Within r²SCAN on HSE06 geometries, Mg on Si's site next to O on N's site in beta-Si3N4 (space group P63/m) (charge 0, spin 1/2, on the N site with 3 Si at a mean 1.74 Å, about C1 symmetry, nucleus: Si with 4 N at 1.73 to 1.74 Å, 3.34 Å from the atom with the most spin) (remark: the isotropic part lacks core polarization) is found to have an isotropic hyperfine constant a(²⁹Si) of 4.77 MHz and a silicon-29 dipolar hyperfine coupling constant (A∥ − A_iso)/2 of -0.49 MHz.
An interstitial nitrogen atom paired with tin at a substitutional site in diamond cubic Si (space group Fd-3m) (charge 0, spin 1/2, about Cs symmetry, nucleus: Si with 4 Si at 2.33 to 2.36 Å, 3.75 Å from the atom with the most spin, mean of 2 alike) was studied in DD-PBE0 on HSE06 geometries (remark: sensitive to the k-mesh; the isotropic part lacks core polarization), where its isotropic hyperfine constant a(²⁹Si) equals -19.5 MHz and its silicon-29 dipolar hyperfine coupling constant (A∥ − A_iso)/2 equals -3.02 MHz.
Within HSE06, a vacancy of C next to a vacancy of Si in 3C-SiC (space group F-43m) (3C polytype, charge +1, spin 3/2, about C3v symmetry, nucleus: Si with 3 C at 1.86 to 1.87 Å, 3.78 Å from the atom with the most spin, mean of 3 alike) (remark: a state with opposed spins is lower; not HSE06's ground state; the isotropic part lacks core polarization) is found to have an isotropic hyperfine constant a(²⁹Si) of -1.26 MHz and a silicon-29 dipolar hyperfine coupling constant (A∥ − A_iso)/2 of -0.33 MHz.
Within DD-PBE0 on HSE06 geometries, an yttrium-for-silicon substitution in α-quartz SiO2 (space group P3221) (charge 0, spin 1/2, about C1 symmetry, nucleus: Si with 4 O at 1.60 to 1.67 Å, 1.67 Å from the atom with the most spin) (remark: the isotropic part lacks core polarization) is found to have an isotropic hyperfine constant a(²⁹Si) of 40.8 MHz and a silicon-29 dipolar hyperfine coupling constant (A∥ − A_iso)/2 of -0.75 MHz.
Ti on Si's site in Si2N2O (space group Cmc21) (charge -1, spin 1/2, about C1 symmetry, nucleus: Si with 1 O at 1.64 Å and 3 N at 1.67 to 1.74 Å, 3.09 Å from the atom with the most spin) was studied in r²SCAN on HSE06 geometries (remark: the isotropic part lacks core polarization), where its isotropic hyperfine constant a(²⁹Si) equals -40.6 MHz and its silicon-29 dipolar hyperfine coupling constant (A∥ − A_iso)/2 equals -1.84 MHz.
Within PBEsol on HSE06 geometries, interstitial Cu in zinc-blende SiGe (space group F-43m) (an ordered alloy, charge 0, spin 1/2, about Td symmetry, nucleus: Si with 4 Ge at 2.40 Å, 9.9 Å from the atom with the most spin, mean of 12 alike) (remark: probably depends on the cell's size; the isotropic part lacks core polarization) is found to have an isotropic hyperfine constant a(²⁹Si) of -3.68 MHz and a silicon-29 dipolar hyperfine coupling constant (A∥ − A_iso)/2 of -0.39 MHz.